Calculated properties

Task: estimate the PET-OMat-S (machine-learned potential) result for perovskite-type RbNbO3 (space group #38) (+2.4% [001] uniaxial strain, lateral dimensions fixed).
Answer: elastic strain energy 2.518 meV per atom and σ (uniaxial, tension positive) 2.187 GPa

Q: What does DFT-PBEsol give for TiGeC2 (space group P63mc) (+1.6% biaxial strain in the (0001) plane)?
A: The elastic strain energy is 6.692 meV per atom and the mean in-plane stress (negative in compression) is 5.686 GPa.

Q: What does DFT-PBEsol give for Li2TaNbO6 (space group R-3) (+1% biaxial strain in the (0001) plane)?
A: The elastic strain energy is 1.311 meV per atom and the mean in-plane stress (negative in compression) is 2.394 GPa.

Task: estimate the DFT-PBEsol result for β-FeP4 ((001) plane strained biaxially by -4.5%) (remark: doubtful).
Answer: elastic strain energy 84.83 meV per atom

Task: estimate the DFT (r2SCAN) result for 3R-CuRhO2 (+1.6% uniaxial strain parallel to [1-100]).
Answer: elastic strain energy 1.379 meV per atom and σ (uniaxial, tension positive) 2.577 GPa

Q: What does SevenNet-0+D3(BJ) (machine-learned potential) give for Pb2ZrSnO6 (space group #8) ((001) plane strained biaxially by +2.4%)?
A: The elastic strain energy is 11.13 meV per atom and the mean in-plane stress (negative in compression) is 4.919 GPa.

Task: estimate the GFN1-xTB (tight binding) result for ZrTi3N4 (space group #221) (-1% uniaxial strain parallel to [001]).
Answer: elastic strain energy 0.853 meV per atom and σ (uniaxial, tension positive) -3.517 GPa

Task: estimate the MACE-MPA-0 (machine-learned potential) result for InSn3 (space group #225) (+0.8% uniaxial strain parallel to [111]).
Answer: elastic strain energy 0.185 meV per atom and σ (uniaxial, tension positive) 0.265 GPa

Q: What does DFT-PBE give for AlBN2 (space group #156) ((0001) plane strained biaxially by -1.5%)?
A: The elastic strain energy is 7.119 meV per atom and the mean in-plane stress (negative in compression) is -9.151 GPa.

Q: What does MACE-MPA-0 (machine-learned potential) give for Sr2CaTi2O7 (space group #107) (+2.25% [001]/[110] shear strain) (remark: doubtful: the cells may differ in a second way, such as a distortion that only some of them made, so their differences needn't come from the stated change)?
A: The elastic strain energy is 0.603 meV per atom and the τ is 1.351 GPa.

Task: estimate the PET-OMAD-S (machine-learned potential) result for AlTaO4 (space group #65) ((100) plane strained biaxially by +1%).
Answer: elastic strain energy 3.700 meV per atom and mean in-plane stress (negative in compression) 5.614 GPa

Q: What does CHGNet 0.3.0 (machine-learned potential) give for Fe2O3 (space group #167) (+1% uniaxial strain parallel to [1-100])?
A: The elastic strain energy is 0.459 meV per atom and the σ (uniaxial, tension positive) is 1.362 GPa.

Task: estimate the DFT-PBEsol result for Ti2TaNi2PdGe3 (space group #38) ((001) plane strained biaxially by +1.5%).
Answer: elastic strain energy 5.715 meV per atom and mean in-plane stress (negative in compression) 4.358 GPa

Task: estimate the DFT-PBEsol result for novgorodovaite (CaCH2O3Cl) ((001) plane strained biaxially by -1%).
Answer: elastic strain energy 1.302 meV per atom and mean in-plane stress (negative in compression) -1.533 GPa

Q: What does PET-OMat-S (machine-learned potential) give for KTiSe2 (space group R3m) (-3% biaxial strain in the (0001) plane)?
A: The elastic strain energy is 12.15 meV per atom and the mean in-plane stress (negative in compression) is -2.737 GPa.

Task: estimate the PET-MAD-S 1.6 (machine-learned potential) result for WMoO6 (space group #74) ((001) in-plane biaxial strain of +3%, no out-of-plane cell relaxation).
Answer: elastic strain energy 33.46 meV per atom and mean in-plane stress (negative in compression) 12.21 GPa